compound & space group & system & method & remark & result \\
\hline
O vacancy with added 2 H near the interface of SiO2 on Si0.75Ge0.25(001) strained to Si & - & 0.3 angstroms inside the Si$_{0.75}$Ge$_{0.25}$ from interface 1 & TASK & one site in one model; a metastable level in HSE06; the same calculation in HSE06 missed its lab check & defect transition level (+2/+1) above E$_{V}$ of Si$_{0.75}$Ge$_{0.25}$ 0.33 eV \\
amorphous mixed oxide of indium, gallium and zinc in the atomic proportions 2:2:1 & - & In atom (bonded to 6 O; 2.77 Å from the defect) at interstitial H (charge -1; as a hydroxyl; nearest metals In at 2.6 Å, Ga at 2.7 Å, In at 2.8 Å, Ga at 2.8 Å and In at 2.8 Å) & r2SCAN & such values missed their lab check, which had only other elements; a learned potential made the glass; metals trap two of the electrons, and in HSE06 such forms are almost never as stable as charge +1; includes a lasting rearrangement of the glass & C_Q(¹¹⁵In) -115 MHz; asymmetry parameter η of the electric field gradient tensor 0.74 \\
amorphous In-Ga-O with In:Ga = 1:5 & - & O atom (bonded to 3 Ga at 1.82 to 2.02 Å), undefected host, quenched structure no. 4 & r2SCAN with semicore states & such values missed their lab check; a learned potential made the glass & ¹⁷O quadrupolar coupling constant C_Q 4.37 MHz \\
amorphous In-Zn-O with In:Zn = 5:1 & - & In atom (bonded to 6 O at 2.04 to 2.47 Å), undefected host, quenched structure no. 6 & LAK on r2SCAN geometries & such values missed their lab check, which had only other elements; a learned potential made the glass & C_Q(¹¹⁵In) -222 MHz \\
initially bare Rh(111), after adsorbing 1.3 S per nm² & - & 0.75 nm² cell & rev-vdW-DF2//r2SCAN+rVV10 & r2SCAN+rVV10 missed its lab check on level shifts; r2SCAN+rVV10's magnetism here may be an artefact & electron work function 5.42 eV; work function shift with respect to the unmodified surface -0.03 eV \\
pristine cobalt (0001) substrate & - & Al atom (bonded to 2 C, and to 3 Co of the surface) of intact adsorbed AlEt3, adsorbate coverage of 1.19 per nm² & r2SCAN on r2SCAN+rVV10 geometries & partly dissociated, with a bond stretched by over 18%; at best metastable, as a reacted form is lower & ground-state Bader charge of Al 2.10 e; Al Bader charge (core-hole state, incl. hole charge) 1.39 e; number of electrons gained by the adsorbate on core-hole formation from Bader analysis, which overestimates the charge transfer 1.36 \\
amorphous mixed oxide of indium, gallium and zinc in the atomic proportions 1:1:2 & - & O atom (bonded to 2 In and 1 Ga; 3.63 Å from the defect) at interstitial H (charge -1; as a hydroxyl; nearest metals Ga at 2.3 Å, Zn at 2.5 Å, Ga at 2.5 Å, Ga at 2.8 Å and Zn at 3.0 Å) & r2SCAN & not checked against measurements; a learned potential made the glass; metals trap two of the electrons, and in HSE06 such forms are almost never as stable as charge +1; includes a lasting rearrangement of the glass; without the cell's charged background, about 0.2 eV higher per unit of positive charge; with the core hole its sign may differ & ΔE$_{B}$(O 1s, initial state) with respect to the pristine-film O average 0.04 eV; initial-state O 1s core-level binding energy shift relative to the same atom in the defect-free structure -0.06 eV \\
gas-phase reaction SiHCl$_{2}$F + HF → SiCl$_{2}$F$_{2}$ + H$_{2}$ & - & - & ωB97M-V//ωB97X-D3(BJ) & - & Eckart tunneling correction factor for the highest transition state at 100 °C 2.4; Eckart tunneling correction factor for the highest transition state at 200 °C 1.7; Eckart tunneling correction factor for the highest transition state at 300 °C 1.4; Eckart tunneling correction factor for the highest transition state at 400 °C 1.3 \\
amorphous mixed oxide of indium, gallium and zinc in the atomic proportions 2:1:2 & - & O atom (bonded to 2 Ga and 1 Zn; 3.01 Å from the defect) at interstitial H (charge -1; as H on metal; nearest metals Zn at 1.6 Å, In at 1.9 Å, Ga at 3.4 Å, Zn at 3.5 Å and Zn at 3.5 Å) & r2SCAN & not checked against measurements; a learned potential made the glass; usually not the lowest form at this charge; without the cell's charged background, about 0.2 eV higher per unit of positive charge; with the core hole its sign may differ & ΔE$_{B}$(O 1s, initial state) with respect to the pristine-film O average -0.03 eV; initial-state O 1s core-level binding energy shift relative to the same atom in the defect-free structure 0.11 eV \\
gaseous SbCl2(NHMe) & - & name: dichloro(methylamido)antimony & binary-encounter-Bethe (BEB) theory on Hartree-Fock orbitals with an ωB97M-V threshold & this method missed its lab check & σ$_{max}$ (total electron-impact ionization) 15.4 Å² \\
amorphous mixed oxide of indium, gallium and zinc in the atomic proportions 2:1:1 & - & O atom (bonded to 3 In and 1 Zn; 3.64 Å from the defect) at interstitial H (charge +1; as a hydroxyl; nearest metals In at 2.5 Å, In at 2.5 Å, Ga at 2.5 Å, Ga at 2.5 Å and In at 2.9 Å) & r2SCAN & not checked against measurements; a learned potential made the glass; without the cell's charged background, about 0.2 eV higher per unit of positive charge; with the core hole its sign may differ & ΔE$_{B}$(O 1s, initial state) with respect to the pristine-film O average 0.03 eV; initial-state O 1s core-level binding energy shift relative to the same atom in the defect-free structure 0.15 eV \\
tetragonal strontium titanate & - & titanium-site gold (Au$_{Ti}$), charge 0, spin 1/2, about C1 symmetry, nucleus: Ti with 6 O at 1.83 to 2.02 Å, 3.95 Å from the atom with the most spin & DD-PBE0 on HSE06 geometries & hardly checked against measurements for such a metal; this charge is never the stable one; some of the distortion may be the host's own & isotropic HFCC of titanium-47 -12.4 MHz; A$_{dip}$(⁴⁷Ti) (A∥ = A$_{iso}$ + 2A_dip) -2.30 MHz \\
pristine (100) facet of Cu & - & ordered monolayer of the alcohol C10H5F17O (R-OH → RO* + ½ H2, R = 1H,1H,2H,2H-perfluorodecyl), molecular coverage 2.63 nm⁻², 1 per periodic cell & rev-vdW-DF2 & not checked against measurements & energy change per molecule on reaction of the gas with the uncoated surface (negative if energy is released) -1.05 eV; energy change per unit area on reaction of the gas with the uncoated surface (negative if energy is released) -2.7 eV/nm²; work function of the unfunctionalized surface 4.81 eV \\
B3 (zinc blende) AlN substitutionally doped with 2.08 cation% Si and 2.08 anion% C & - & cell and ions relaxed to zero stress, single Al$_{47}$SiCN$_{47}$ SQS cell & PBEsol & not checked against measurements & energy difference from the wurtzite phase, E − E$_{wurtzite}$ 44.1 meV per formula unit \\
gallium nitride & - & manganese–phosphorus complex (Mn$_{Ga}$–P$_{N}$), charge 0, spin 2, about C3v symmetry, nucleus: Ga with 4 N at 1.93 to 1.98 Å, 2.86 Å from the atom with the most spin, mean of 3 alike & HSE06 & - & Voronoi spin population of the atom 0.003 electrons; s-orbital spin population in the atom's PAW sphere 0.001 electrons; p-orbital spin population in the atom's PAW sphere -0.001 electrons; atomic d spin population ρ$_{d}$ (PAW sphere) 0.002 electrons \\
amorphous Ga-Zn oxide (Ga:Zn = 1:5) & - & Zn atom (bonded to 4 O; 3.63 Å from the defect) at an O vacancy holding one H (charge +1; as H on metal; the missing O was bonded to 5 Zn; nearest metals Zn at 1.9 Å, Zn at 2.3 Å, Zn at 2.3 Å, Zn at 2.4 Å and Zn at 2.7 Å) & HSE06 on r2SCAN geometries & such values missed their lab check; a learned potential made the glass & ⁶⁷Zn NQCC (C_Q) -11.8 MHz \\
the aqueous cleavage of the In-P bond of In(OH)2(H2O)-PH2 (a cluster model of InP) by HF & - & 4 further explicit waters, etchant at 1 mol/L, a path on which the metal first binds the new group & ωB97M-V/C-PCM//B3LYP-D4 & this method missed its lab check; includes the metal's uptake of water; the metal may hold too few waters & Gibbs energy ΔG of the post-reactive complex relative to the reactants at infinite separation (25 °C) -22.2 kJ/mol \\
oxygen vacancy (V_O) in the vicinity of the HfO$_{2}$/Ge(001) interface & - & 1.1 Å into the amorphous HfO2 from interface 2, the lower (001) face of Ge against HfO2, at a site bonded to 1 Ge + 1 Hf & HISS & one site in one model; shallow levels aren't counted; includes a wider rearrangement of the stack; a nearby site is lower; a lower state of another sort isn't counted & thermodynamically stable charge state across the entire band gap of Ge 0.00 e \\
a CuInP2S6-type monolayer of AgScP2Se6 & - & relaxed from a polar start, dipole pointing up & PBEsol with spin-orbit coupling & not checked against measurements; it has no polar well & VBM at Γ relative to the vacuum level above -5.574 eV; E$_{CBM}$(K) − E$_{vac}$ (top side) -4.098 eV \\
Nb2N & P-31m & F trapped at a vacancy of N, the lowest of the inequivalent N sites, F next to 6 Nb & r2SCAN+rVV10 on rescaled r2SCAN geometries & not checked against measurements & ZPE-uncorrected E$_{bind}$(F_i–vacancy) with attraction taken as positive 0.98 eV; F–vacancy binding energy (relative to interstitial F, positive for attraction, with r2SCAN ZPE correction) 1.02 eV \\
a shorted capacitor of tetragonal (P4mm) PbZr0.5Ti0.5O3 (001) between Ni-ended NiAl(001) electrodes & - & 17 cation planes thick, ending in (Zr,Ti)O2, ordered alloy, CsCl-type NiAl strained to fit the film, abrupt single-domain model, at the interface that the polarization points toward & r2SCAN+rVV10 & not checked against measurements & number of contacts per unit area between film Ti and electrode Al atoms 3.1 per nm²; d$_{min}$(Ti_film–Al_electrode) 3.19 angstrom; mean contact distance d(Ti_film–Al_electrode) 3.19 angstrom \\
Si-N bond breaking in silicon nitride (modeled by the cluster Si(NHSiH$_{3}$)$_{2}$(OH)-NHSiH$_{3}$) by an aqueous F⁻/NH$_{4}$⁺ etchant & - & with 3 extra water molecules treated explicitly, 1 mol L⁻¹ preassembled etchant, via an associative pathway & r2SCAN-D4/SMD//B3LYP-D4 & this method missed its lab check & ΔG$_{TS1}$ relative to the sum of the isolated reactants (Si–F bond making, T = 25 °C) 42.6 kJ/mol; free-energy difference at 25 °C (first intermediate, an adduct, minus separated reactants) 26.6 kJ/mol; ΔG of TS2 vs. separated reactants (H transfer, 25 °C) 34.9 kJ/mol; relative free energy at 25 °C of the adduct formed as the second intermediate, with the sum of the isolated reactants set to zero 19.6 kJ/mol; Gibbs energy ΔG of the Si–N bond-breaking transition state TS3 at 25 °C referenced to infinitely separated reactants 20.1 kJ/mol \\
cassiterite (tin dioxide) & - & tin-site cobalt (Co$_{Sn}$), charge 0, spin 1/2, about D2h symmetry, nucleus: Sn with 6 O at 2.06 to 2.09 Å, 3.68 Å from the atom with the most spin, mean of 4 alike & r2SCAN on HSE06 geometries & the isotropic part lacks core polarization & a$_{iso}$(¹¹⁹Sn) -22.4 MHz; A$_{dip}$(¹¹⁹Sn) (A∥ = A$_{iso}$ + 2A_dip) -0.55 MHz \\
one Br atom interacting with a free-standing 1H-MoS$_{2}$ monolayer containing one V_S on its top face & - & - & RPBE-D3(0) on r2SCAN+rVV10 geometries & r2SCAN+rVV10 missed the one such barrier measured; bonds of the sheet break open; partly strain, at r2SCAN+rVV10's lattice constant & transition-state energy for permeation relative to the free atom 5.61 eV; energy relative to ½ Br$_{2}$ at the transition state for passing through 6.72 eV; transition-state energy for passing through, relative to an adatom on the pristine sheet 6.33 eV \\